Task: estimate the r2SCAN result for Te on the Ta site in M-type lutetium tantalate (space group C2/c, no. 15) (site fraction 1/4).
Answer: ΔE$_{sub}$ 8.3 eV

Task: estimate the SevenNet-0 (machine-learned potential) result for Sb substituting for P (site 3 of 3) in Ga8P7As (space group Fmm2) (1 in 14).
Answer: ΔE$_{sub}$ 0.8 eV